Simulation summary

ωB97M-V/C-PCM//B3LYP-D4 run on Zn(OH)(H2O)2–SH + H3O⁺(aq) (Zn–S acid hydrolysis, ZnS cluster model), reactants plus 3 explicit H2O, etchant conc. 1 M, hydrolysis route (remark: this method missed its lab check; includes the metal's uptake of water; the metal may hold too few waters) finished: free energy of the pre-reaction complex with respect to the isolated reactants at 25 °C = -56.9 kJ mol⁻¹, ΔG(separated reactants → TS) at 25 °C for Zn–S rupture = 0.4 kJ mol⁻¹, ΔG(separated reactants → product complex) at 25 °C = -22.0 kJ mol⁻¹
PBE0-D3(BJ)/SMD//B3LYP-D4 run on Ti(OH)3–OTi(OH)3 + H3O⁺(aq) (Ti–O acid hydrolysis, TiO2 cluster model), no added explicit waters, c(etchant) = 1 mol dm⁻³, via hydrolysis (remark: this method missed its lab check; includes the metal's uptake of water; the metal may hold too few waters; with so few waters the separated reactants lie too high, so the etchant seems too reactive; forms with a further bridge, which can be much lower, were left out) finished: free energy of the pre-reaction complex with respect to the isolated reactants at 25 °C = -49.3 kJ mol⁻¹, transition-state Gibbs energy measured from the separated reactants, for breaking of the Ti-O bond and transfer of H, 25 °C = 0.8 kJ mol⁻¹, ΔG(separated reactants → product complex) at 25 °C = -13.7 kJ mol⁻¹
LC-ωPBE-D3(BJ)/SMD//B3LYP-D4 run on breaking by HF in the presence of H3O⁺, in water, of the Si-Si bond of an edge SiH(OH)-Si on a ten-atom silicon cage capped with H (a (100)-face cluster model of silicon), 3 additional explicit water molecules, 1 M preassociated etchant, associative pathway (remark: this method missed its lab check) finished: free energy of the pre-reaction complex with respect to the isolated reactants at 25 °C = 16.9 kJ mol⁻¹, free energy of TS1 (Si–F formation with H transfer) relative to the isolated reactants at 25 °C = 79.4 kJ mol⁻¹, free energy of the adduct intermediate relative to the isolated reactants at 25 °C = 77.3 kJ mol⁻¹, relative Gibbs energy of TS2 at 25 °C (Si-Si bond cleavage and 2 H transfers, separated reactants = 0) = 120.5 kJ mol⁻¹, ΔG(separated reactants → product complex) at 25 °C = -57.4 kJ mol⁻¹
ωB97M-V/C-PCM//B3LYP-D4 run on the aqueous cleavage of the Si-O bond of SiF3-OPO(OH)2 (a cluster model of phosphosilicate glass) by H3PO4, 3 further explicit waters, etchant at 1 mol/L, associative path (remark: this method missed its lab check) finished: free energy of the pre-reaction complex with respect to the isolated reactants at 25 °C = -1.0 kJ mol⁻¹, ΔG‡(TS1) vs. separated reactants (Si–O formation, 25 °C) = 6.5 kJ mol⁻¹, free energy of the adduct intermediate relative to the isolated reactants at 25 °C = -21.4 kJ mol⁻¹, Gibbs free energy of TS2 (Si–O bond cleavage with 2 H transfers) relative to the separated reactants at 25 °C = 9.1 kJ mol⁻¹, ΔG(separated reactants → product complex) at 25 °C = -14.3 kJ mol⁻¹
LC-ωPBE-D3(BJ)/SMD//B3LYP-D4 run on HF2⁻-driven scission of the Hf–O bond of Hf(OH)3–OTi(OH)3, a cluster model of doped or mixed HfO2, in aqueous solution, plus 3 explicit H2O, etchant conc. 1 M, route beginning with attachment of the incoming group to the metal (remark: this method missed its lab check; includes the metal's uptake of water; the metal may hold too few waters; forms with a further bridge, which can be much lower, were left out) finished: free energy of the pre-reaction complex with respect to the isolated reactants at 25 °C = -56.3 kJ mol⁻¹, ΔG‡(TS1) vs. separated reactants (Hf–F formation, 25 °C) = -12.3 kJ mol⁻¹, ΔG_TS2 relative to the free reactants (Hf-F bond forming, T = 25 °C) = -55.9 kJ mol⁻¹, Gibbs free energy change at 25 °C from the separated reactants to the third transition state (2 H transfers) = -71.6 kJ mol⁻¹
ωB97M-V/C-PCM//B3LYP-D4 run on W–N bond cleavage in WO2(OH)-NHWO2OH (a cluster model of the oxidized tungsten nitride surface) by F⁻ in aqueous solution, plus 3 explicit H2O, etchant conc. 1 M, route beginning with attachment of the incoming group to the metal (remark: this method missed its lab check; includes the metal's uptake of water; the metal may hold too few waters; forms with a further bridge, which can be much lower, were left out) finished: free energy of the pre-reaction complex with respect to the isolated reactants at 25 °C = -93.1 kJ mol⁻¹, free energy of TS1 (W–F formation with H transfer) relative to the isolated reactants at 25 °C = -67.9 kJ mol⁻¹, ΔG of the intermediate vs. separated reactants (bond intact, new ligand other than H2O on the metal, 25 °C) = -141.0 kJ mol⁻¹, free energy of the second transition state (W–N bond breaking) relative to the isolated reactants at 25 °C = -88.3 kJ mol⁻¹, ΔG(separated reactants → product complex) at 25 °C = -159.5 kJ mol⁻¹
DLPNO-CCSD(T)/CBS//B3LYP-D4 plus ωB97M-V/SMD solvation run on reaction in which HO2⁻ in water oxidizes the silicon–silicon bond of the Si model cluster SiH2(SiH3)-SiH3, with 2 extra water molecules treated explicitly, 1 mol L⁻¹ etchant, oxidation via a multistep mechanism (remark: this method missed its lab check) finished: free energy of the pre-reaction complex with respect to the isolated reactants at 25 °C = 33.5 kJ mol⁻¹, ΔG of the pre-cleavage intermediate measured from the separated reactants at 25 °C = 29.4 kJ mol⁻¹, free energy of the second transition state (Si–O bond forming, Si–Si and O–O bonds breaking, hydrogen transfer) with respect to the isolated reactants at 25 °C = 49.3 kJ mol⁻¹, ΔG(separated reactants → product complex) at 25 °C = -498.3 kJ mol⁻¹
PBE0-D3(BJ)/SMD//B3LYP-D4 run on cleavage of the Si(OH)2-Si back bond (the Si-Si bond) by water with H3PO4 as helper on an edge of a ten-atom Si cluster capped with H, representing a Si(100) face, in aqueous solution, associative pathway, 3 additional explicit waters, etchant concentration 1 mol/L (remark: this method missed its lab check) finished: free energy of the pre-reaction complex with respect to the isolated reactants at 25 °C = 8.7 kJ mol⁻¹, ΔG‡(TS1) vs. separated reactants (Si–O formation, 25 °C) = 68.7 kJ mol⁻¹, ΔG(INT1, adduct) at 25 °C relative to separated reactants = 63.7 kJ mol⁻¹, Gibbs free energy of TS2 (Si–Si cleavage and H transfer) relative to the separated reactants at 25 °C = 79.8 kJ mol⁻¹, Gibbs energy of the 2nd intermediate with respect to the infinitely separated reactants at 25 °C (bond ruptured, new group attached to the centre) = 70.6 kJ mol⁻¹, relative Gibbs energy of the third transition state (hydrogen transfer, 25 °C, separated reactants = 0) = 66.2 kJ mol⁻¹
ωB97M-V/SMD//B3LYP-D4 run on the aqueous cleavage of the Si-N bond of Si(CH3)(OH)2-NHSiH3 (a cluster model of SiCN) by HF with H3PO4, 3 further explicit waters, etchant at 1 mol/L, its parts already together, associative path (remark: this method missed its lab check) finished: free energy of the pre-reaction complex with respect to the isolated reactants at 25 °C = 15.8 kJ mol⁻¹, free energy of TS1 (Si–F formation with H transfer) relative to the isolated reactants at 25 °C = 35.2 kJ mol⁻¹, free energy of the adduct intermediate relative to the isolated reactants at 25 °C = -6.1 kJ mol⁻¹, free energy of the second transition state (Si–N bond breaking) relative to the isolated reactants at 25 °C = -3.0 kJ mol⁻¹, ΔG(separated reactants → product complex) at 25 °C = -51.2 kJ mol⁻¹
ωB97M-V/SMD//B3LYP-D4 run on Si–Ge bond cleavage in Si(GeH3)(OH)2-GeH3 (a cluster model of SiGe) by HF in aqueous solution, etchant at 1 mol/L, no additional explicit waters, direct adduct-free path (remark: this method missed its lab check) finished: free energy of the pre-reaction complex with respect to the isolated reactants at 25 °C = 5.5 kJ mol⁻¹, Gibbs free energy of the transition state (Si–F formation, Si–Ge cleavage and H transfer) relative to the separated reactants at 25 °C = 156.5 kJ mol⁻¹, ΔG(separated reactants → product complex) at 25 °C = -121.1 kJ mol⁻¹
r2SCAN-D4/SMD//B3LYP-D4 run on cleavage of the Si–O bond in the Hf silicate model cluster Si(OH)3-OHf(OH)3 by aqueous H3PO4, associative pathway, 3 additional explicit waters, etchant concentration 1 mol/L (remark: this method missed its lab check; includes the metal's uptake of water; the metal may hold too few waters; forms with a further bridge, which can be much lower, were left out) finished: free energy of the pre-reaction complex with respect to the isolated reactants at 25 °C = -77.7 kJ mol⁻¹, free energy of TS1 (Si–O formation with H transfer) relative to the isolated reactants at 25 °C = -20.5 kJ mol⁻¹, ΔG(INT1, adduct) at 25 °C relative to separated reactants = -19.9 kJ mol⁻¹, ΔG‡(TS2, H transfer) measured from the separated reactants at 25 °C = -11.1 kJ mol⁻¹, relative free energy at 25 °C of the adduct formed as the second intermediate, with the sum of the isolated reactants set to zero = -11.0 kJ mol⁻¹, free energy of adduct intermediate IM3 with respect to the isolated reactants at 25 °C = -14.4 kJ mol⁻¹
ωB97M-V/SMD//B3LYP-D4 run on aqueous-phase Si–H hydrolysis by H2O in the SiH(SiH3)2-H cluster model of Si, +6 explicit H2O, pure H2O, associative (remark: this method missed its lab check) finished: free energy of the pre-reaction complex with respect to the isolated reactants at 25 °C = 25.6 kJ mol⁻¹, free energy of the adduct intermediate relative to the isolated reactants at 25 °C = 107.6 kJ mol⁻¹, relative Gibbs free energy of transition state 2 at 25 °C (Si–H bond cleavage plus 2 H transfers, separated reactants = 0) = 115.8 kJ mol⁻¹, ΔG(separated reactants → product complex) at 25 °C = -23.0 kJ mol⁻¹
LC-ωPBE-D3(BJ)/SMD//B3LYP-D4 run on Zn-O bond breaking in Zn(OH)(H2O)2-OGa(OH)2(H2O) by aqueous oxalic acid, (COOH)2, as a cluster model of an oxide of In, Ga, Zn or Sn (IGZO, ITO and the like), plus 3 explicit H2O, etchant conc. 1 M, route beginning with attachment of the incoming group to the metal (remark: this method missed its lab check; includes the metal's uptake of water; the metal may hold too few waters; forms with a further bridge, which can be much lower, were left out) finished: free energy of the pre-reaction complex with respect to the isolated reactants at 25 °C = -58.5 kJ mol⁻¹, ΔG for forming the first intermediate, with the bond unbroken and a new non-water ligand on the metal, from the separate reactants at 25 °C = -63.2 kJ mol⁻¹, ΔG_TS2 relative to the free reactants (Zn-O bond forming, T = 25 °C) = -45.8 kJ mol⁻¹, relative Gibbs energy ΔG of INT2 (bond uncleaved, incoming non-water group bound to the metal, 25 °C, separated reactants as zero) = -67.5 kJ mol⁻¹, G_rel of the 3rd TS (Zn-O bond-breaking step, T = 25 °C, zero at isolated reactants) = -40.9 kJ mol⁻¹
PBE0-D3(BJ)/SMD//B3LYP-D4 run on the aqueous oxidation of the Si-Ge bond of Si(OH)2F-GeH3 (a cluster model of SiGe) by peracetic acid, 3 further explicit waters, etchant at 1 mol/L, multistep oxidation (remark: this method missed its lab check) finished: free energy of the pre-reaction complex with respect to the isolated reactants at 25 °C = 17.3 kJ mol⁻¹, free energy of TS1 (Si–O formation with H transfer) relative to the isolated reactants at 25 °C = 48.4 kJ mol⁻¹, free energy of the adduct intermediate relative to the isolated reactants at 25 °C = 47.1 kJ mol⁻¹, Gibbs energy at 25 °C of the 2nd TS (forming bond Ge–O, breaking bonds Si–Ge and O–O, one hydrogen transfer) minus that of the separated reactants = 54.6 kJ mol⁻¹, ΔG(separated reactants → product complex) at 25 °C = -444.7 kJ mol⁻¹
DLPNO-CCSD(T)/CBS//B3LYP-D4 plus ωB97M-V/SMD solvation run on Si(CH3)(OH)2–CH3 + H3O⁺(aq) (Si–C acid hydrolysis, low-k OSG cluster model), extra explicit H2O: 3, etchant: 1 mol/L, mechanism: dissociative (remark: this method missed its lab check; probably too high, as the hydronium must stay beside the bond) finished: free energy of the pre-reaction complex with respect to the isolated reactants at 25 °C = 31.7 kJ mol⁻¹, Gibbs energy of the first transition state relative to the separated reactants (Si-C breaks and H transfer, 25 °C) = 171.1 kJ/mol, ΔG(separated reactants → intermediate) for bond cleavage without replacement at 25 °C = 115.9 kJ mol⁻¹, ΔG(separated reactants → product complex) at 25 °C = -50.6 kJ mol⁻¹
ωB97M-V/C-PCM//B3LYP-D4 run on NH2O⁻ attack in aqueous solution that breaks the Si–Si bond of SiHF-Si on a (100)-type edge of a ten-atom silicon cage passivated with hydrogen, associative pathway, 3 additional explicit waters, etchant concentration 1 mol/L (remark: this method missed its lab check) finished: free energy of the pre-reaction complex with respect to the isolated reactants at 25 °C = 20.4 kJ mol⁻¹, ΔG(INT1, adduct) at 25 °C relative to separated reactants = -50.0 kJ mol⁻¹, ΔG(separated reactants → TS2) for Si–O bond formation with transfer of H at 25 °C = 2.6 kJ mol⁻¹, relative free energy at 25 °C of the adduct formed as the second intermediate, with the sum of the isolated reactants set to zero = -25.4 kJ mol⁻¹, relative Gibbs energy of transition state 3 (separated reactants = 0), Si–Si bond cleavage, 25 °C = -25.5 kJ mol⁻¹, Gibbs free energy change ΔG from the free reactants to the 3rd intermediate (bond broken, central atom bearing a new group) at 25 °C = -50.0 kJ mol⁻¹
LC-ωPBE-D3(BJ)/SMD//B3LYP-D4 run on Si-O bond cleavage in Si(CF3)(OH)2-OSiH3 by OH⁻ in water (cluster model of a low-k film or silane monolayer), associative pathway, 3 additional explicit waters, etchant concentration 1 mol/L (remark: this method missed its lab check) finished: free energy of the pre-reaction complex with respect to the isolated reactants at 25 °C = -27.6 kJ mol⁻¹, G_rel of the 1st TS (Si–O formation with 2-fold H transfer, 25 °C, separated reactants as reference) = 21.6 kJ mol⁻¹, free energy of the adduct intermediate relative to the isolated reactants at 25 °C = -39.9 kJ mol⁻¹, free energy of the second transition state (Si–O bond breaking) relative to the isolated reactants at 25 °C = 5.9 kJ mol⁻¹, ΔG(separated reactants → product complex) at 25 °C = -20.2 kJ mol⁻¹
PBE0-D3(BJ)/SMD//B3LYP-D4 run on hydrolytic cleavage of the tin–oxygen bond of the SnO2 model compound SnF3-OSn(OH)3 by H2O in an aqueous medium, hydrolysis in pure water, 3 additional explicit water molecules (remark: this method missed its lab check; includes the metal's uptake of water; the metal may hold too few waters; forms with a further bridge, which can be much lower, were left out) finished: free energy of the pre-reaction complex with respect to the isolated reactants at 25 °C = -153.7 kJ mol⁻¹, ΔG(separated reactants → TS) at 25 °C for Sn–O rupture = -90.6 kJ mol⁻¹, ΔG(separated reactants → product complex) at 25 °C = -129.8 kJ mol⁻¹
r2SCAN-D4/SMD//B3LYP-D4 run on the aqueous cleavage of the Sn-O bond of Sn(OH)3-OSi(OH)3 (a cluster model of a silicate of Sn) by F⁻, 3 further explicit waters, etchant at 1 mol/L, a path on which the metal first binds the new group (remark: this method missed its lab check; includes the metal's uptake of water; the metal may hold too few waters; forms with a further bridge, which can be much lower, were left out) finished: free energy of the pre-reaction complex with respect to the isolated reactants at 25 °C = -68.7 kJ mol⁻¹
DLPNO-CCSD(T)/CBS//B3LYP-D4 plus ωB97M-V/SMD solvation run on Si-N bond scission by aqueous HF in Si(NH2)3-NH2 (a model cluster for Si3N4), associative pathway, 2 additional explicit waters, etchant concentration 1 mol/L (remark: this method missed its lab check) finished: free energy of the pre-reaction complex with respect to the isolated reactants at 25 °C = 4.5 kJ mol⁻¹, ΔG‡(TS1) vs. separated reactants (Si–F formation, 25 °C) = 10.3 kJ mol⁻¹, ΔG(INT1, adduct) at 25 °C relative to separated reactants = -45.2 kJ mol⁻¹, relative free energy at 25 °C of the adduct formed as the second intermediate, with the sum of the isolated reactants set to zero = -45.0 kJ mol⁻¹, free energy of the second transition state (Si–N bond breaking) relative to the isolated reactants at 25 °C = -28.5 kJ mol⁻¹, ΔG(separated reactants → product complex) at 25 °C = -94.2 kJ mol⁻¹
ωB97M-V/SMD//B3LYP-D4 run on Ge–Ge scission by F⁻ in aqueous media (germanium modeled as the GeH2(GeH3)–GeH3 cluster), extra explicit H2O: 4, etchant: 1 mol/L, pathway: direct, no adduct (remark: this method missed its lab check) finished: free energy of the pre-reaction complex with respect to the isolated reactants at 25 °C = 20.3 kJ mol⁻¹, ΔG_INT1 vs. separate reactants (broken bond, new group on the central atom, 25 °C) = 130.4 kJ mol⁻¹, Gibbs energy of the 2nd intermediate with respect to the infinitely separated reactants at 25 °C (bond ruptured, new group attached to the centre) = 132.3 kJ mol⁻¹, relative Gibbs energy of the third transition state (hydrogen transfer, 25 °C, separated reactants = 0) = 153.9 kJ mol⁻¹, ΔG(separated reactants → product complex) at 25 °C = 54.6 kJ mol⁻¹
r2SCAN-D4/SMD//B3LYP-D4 run on In–P bond cleavage in In(OH)2(H2O)-PH2 (a cluster model of InP) by HF in aqueous solution, plus 4 explicit H2O, etchant conc. 1 M, route beginning with attachment of the incoming group to the metal (remark: this method missed its lab check; includes the metal's uptake of water; the metal may hold too few waters) finished: free energy of the pre-reaction complex with respect to the isolated reactants at 25 °C = -35.7 kJ mol⁻¹, free energy of TS1 (H transfer) relative to isolated reactants at 25 °C = 25.8 kJ mol⁻¹, Gibbs energy of the first intermediate relative to the separated reactants, with the bond whole and no new group other than water on the metal, 25 °C = -6.8 kJ mol⁻¹, ΔG_TS2 relative to the free reactants (In-F bond forming, T = 25 °C) = 24.6 kJ mol⁻¹, relative Gibbs energy ΔG of INT2 (bond uncleaved, incoming non-water group bound to the metal, 25 °C, separated reactants as zero) = -16.8 kJ mol⁻¹, G_rel of the 3rd TS (In-P bond-breaking step, T = 25 °C, zero at isolated reactants) = -4.1 kJ mol⁻¹
ωB97M-V/C-PCM//B3LYP-D4 run on cleavage of the SiHF-Si back bond (the Si-Si bond) by aqueous OH⁻ and N(CH3)4⁺ on an edge of a ten-atom Si cluster capped with H, representing a Si(100) face, 3 additional explicit water molecules, 1 M preassociated etchant, associative pathway (remark: this method missed its lab check) finished: free energy of the pre-reaction complex with respect to the isolated reactants at 25 °C = 35.0 kJ mol⁻¹, ΔG(INT1, adduct) at 25 °C relative to separated reactants = -40.1 kJ mol⁻¹, Gibbs energy of the 2nd intermediate with respect to the infinitely separated reactants at 25 °C (bond ruptured, new group attached to the centre) = -40.2 kJ mol⁻¹, relative Gibbs energy of the third transition state (hydrogen transfer, 25 °C, separated reactants = 0) = -31.4 kJ mol⁻¹, ΔG(separated reactants → product complex) at 25 °C = -106.2 kJ mol⁻¹
DLPNO-CCSD(T)/CBS//B3LYP-D4 plus ωB97M-V/SMD solvation run on the aqueous cleavage of the Si-Si bond of SiF3-SiH2OH (a cluster model of silicon) by HF2⁻, 3 further explicit waters, etchant at 1 mol/L, associative path (remark: this method missed its lab check) finished: free energy of the pre-reaction complex with respect to the isolated reactants at 25 °C = 10.1 kJ mol⁻¹, ΔG‡(TS1) vs. separated reactants (Si–F formation, 25 °C) = 7.4 kJ mol⁻¹, ΔG(INT1, adduct) at 25 °C relative to separated reactants = -20.2 kJ mol⁻¹, ΔG(separated reactants → TS2) for Si–F bond formation with transfer of H at 25 °C = 9.6 kJ mol⁻¹, relative free energy at 25 °C of the adduct formed as the second intermediate, with the sum of the isolated reactants set to zero = 1.5 kJ mol⁻¹, relative Gibbs energy of transition state 3 (separated reactants = 0), Si–Si bond cleavage, 25 °C = 31.1 kJ mol⁻¹